First-principles data

[PBEsol] LaY3N4 (space group Cmmm): cell length a = 7.029 Å, cell length b = 9.922 Å, cell parameter along the c axis = 3.503 Å
[PBEsol] LaCo4Ni (space group Cmmm): atomic volume = 14 Å^3/atom
[PBE+D3(BJ)] PtSnS2Se2 (space group C2/m), 2D sheet, 2 layers: cleavage energy = 0.4 J m-2
[HSE06@PBE] HfGeTe4 (110) (space group Cmc21), 3.8 Å film: calculated smallest direct gap = 2.084 eV